DFT results

When the (010) surface of FeCo2Pt3 (C2/m) (7.6 Å film) is calculated with GGA-PBE, the density of electronic states g(E) within roughly 0.2 eV on either side of the Fermi level is 1.160 states/eV per atom, the spin polarization P close to the Fermi level is -58.53 % and the maximum site-projected spin moment is 3.141 μ_B. When the (010) surface of rammelsbergite (NiAs2) (Pnnm) (14.4 Å film) is calculated with GGA-PBEsol, the density of electronic states g(E) within roughly 0.2 eV on either side of the Fermi level is 0.425 states/eV per atom. When an IrNiSi₂(110) slab (Pmm2) (4.5 Å slab) is calculated with GGA-PBEsol, the density of electronic states g(E) within roughly 0.2 eV on either side of the Fermi level is 0.555 states/eV per atom. When Ti₂SiGe (C2/m) is calculated with WC, the density of electronic states g(E) within roughly 0.2 eV on either side of the Fermi level is 0.520 states/eV per atom. When a face-centered cubic palladium(110) slab (5.6 Å slab) is calculated with LDA, the density of electronic states g(E) within roughly 0.2 eV on either side of the Fermi level is 2.553 states/eV per atom. We ran GGA-PBE on MgCuAl₂ (Cmcm) and found that its density of electronic states g(E) within roughly 0.2 eV on either side of the Fermi level is 0.263 states/eV per atom. We ran GGA-PBEsol on a (0001) film of AuAg3 (about 10 Å thick, with Cu for the outermost Ag) (remark: doubtful) and found that its density of electronic states g(E) within roughly 0.2 eV on either side of the Fermi level is 0.253 states/eV per atom. We ran GGA-PBEsol on a (001) thin film of MoFe₂B₄ (≈12 Å thick, Fe → Os substitution at the outermost Fe sites) and found that its density of electronic states g(E) within roughly 0.2 eV on either side of the Fermi level is 0.476 states/eV per atom, its spin polarization P close to the Fermi level is -34.60 % and its maximum site-projected spin moment is 0.556 μ_B. We ran LDA on a nanosheet of FeCoTe₂ (P4̄m2) (3 ML) (remark: doubtful) and found that its density of electronic states g(E) within roughly 0.2 eV on either side of the Fermi level is 0.722 states/eV per atom. When a Co₂ZnSn(110) slab (P4/mmm) (4.3 Å slab) is calculated with GGA-PBEsol, the density of electronic states g(E) within roughly 0.2 eV on either side of the Fermi level is 1.298 states/eV per atom, the spin polarization P close to the Fermi level is -65.41 % and the maximum site-projected spin moment is 1.413 μ_B. We ran PBE+D3(BJ) on a sheet of HfSTe (P3m1) (3 layers) and found that its density of electronic states g(E) within roughly 0.2 eV on either side of the Fermi level is 0.222 states/eV per atom. When a LaSbTe(100) slab (P4/nmm) (10.9 Å slab) is calculated with GGA-PBE (remark: doubtful), the density of electronic states g(E) within roughly 0.2 eV on either side of the Fermi level is 0.440 states/eV per atom. We ran LDA on the (100) surface of TiNbO4 (Cmmm) (6.6 Å film) and found that its density of electronic states g(E) within roughly 0.2 eV on either side of the Fermi level is 0.469 states/eV per atom. We ran GGA-PBE on a Heusler TiFe₂Sn(110) slab (Fm3̄m) (6.3 Å slab) (remark: doubtful) and found that its density of electronic states g(E) within roughly 0.2 eV on either side of the Fermi level is 1.445 states/eV per atom. We ran GGA-PBEsol on a Si₃C₂Ge(100) slab (I4̄m2) (9.8 Å slab) and found that its density of electronic states g(E) within roughly 0.2 eV on either side of the Fermi level is 0.134 states/eV per atom. We ran vdW-DF2 on a B31 nickel monosilicide(110) slab (4.2 Å slab) (remark: doubtful) and found that its density of electronic states g(E) within roughly 0.2 eV on either side of the Fermi level is 0.431 states/eV per atom. We ran PBE+D3(BJ) on InGaO₂ (P3m1) (remark: doubtful) and found that its density of electronic states g(E) within roughly 0.2 eV on either side of the Fermi level is 0.117 states/eV per atom. We ran r²SCAN on NaCl-type indium phosphide and found that its density of electronic states g(E) within roughly 0.2 eV on either side of the Fermi level is 0.506 states/eV per atom and its Fermi velocity averaged over the Fermi surface is 7.031 10⁵ m/s. We ran GGA-PBEsol on a TaGe₂Sb(112̄0) slab (R3m) (5.5 Å slab) and found that its density of electronic states g(E) within roughly 0.2 eV on either side of the Fermi level is 0.573 states/eV per atom. When a Ca₂AgZn(010) slab (Amm2) (4.0 Å slab) is calculated with GGA-PBE, the density of electronic states g(E) within roughly 0.2 eV on either side of the Fermi level is 0.596 states/eV per atom. When MoAsI (R3m) is calculated with PBE+D3(BJ), the density of electronic states g(E) within roughly 0.2 eV on either side of the Fermi level is 0.240 states/eV per atom and the Fermi velocity averaged over the Fermi surface is 3.524 10⁵ m/s. When a sheet of PtTe (R-3m) (3 layers) is calculated with r²SCAN, the density of electronic states g(E) within roughly 0.2 eV on either side of the Fermi level is 0.453 states/eV per atom. We ran GGA-PBEsol on a (010) thin film of iron diantimonide (FeSb₂) (≈13 Å thick, Sb → Sn substitution at the outermost Sb sites) and found that its density of electronic states g(E) within roughly 0.2 eV on either side of the Fermi level is 0.631 states/eV per atom and its maximum site-projected spin moment is 1.354 μ_B. When a rock-salt yttrium monoselenide(001) slab (Fm3̄m) (11.4 Å slab) is calculated with GGA-PBE, the density of electronic states g(E) within roughly 0.2 eV on either side of the Fermi level is 0.489 states/eV per atom.